Simulation summary

According to G0W0 from r2SCAN, SnHfO4 (space group Cmmm) (gap: G0W0, wavelength: 589, thickness: 500) has a theoretical target G0W0 bandgap for the scissors-shifted spectrum of 4.65 eV. When SnO2 (P42/mnm) is measured, the band gap is 3.7 eV (rutile). At the G0W0 from r2SCAN level, rutile SnO2 (space group P42/mnm) (gap: G0W0, wavelength: 589, thickness: 500) shows a theoretical target G0W0 bandgap for the scissors-shifted spectrum of 3.31 eV.